Compound, Symmetry, System, Theory, Result
In₂AlAsSb₂, "P3m1, No. 156", "neutral arsenic antisite on the indium site (next to 1 As and 3 Sb), under +2% of biaxial strain in the (0001) plane (on the ordered crystal's own axes), 24-atom cell", DFT-PBEsol, average nearest-neighbor outward relaxation at the defect site -0.018 Å; maximum atomic displacement in the host lattice 0.040 Å
WSn₂, "P6₂22, No. 180", "(0001) facet, 10.0 Å film", DFT-PBE, γ_surf 0.85 J/m²